{"compound": "NH2 adsorbed on bare tetragonal SrTiO3(001), SrO-ended", "system": "coverage 0.83 per nm², intact", "method": "ωB97M-V//r2SCAN+rVV10", "remark": "not checked against measurements; the real surface's reconstruction is left out", "adsorption energy E_ads (negative = exothermic) [eV]": -0.50}
{"compound": "a 4-atom Mg cluster on bare WC(0001), ending in W", "system": "unreacted with the surface", "method": "GGA-PBEsol", "remark": "the same calculation in r2SCAN+rVV10 missed its lab check", "energy of the non-flat (heaped or upright) geometry referenced to the flat-lying geometry [eV]": 1.13}